Simulation summary

[r²SCAN] Sc6GeS5 in C2/m: shortest nearest-neighbor distance = 2.625 Å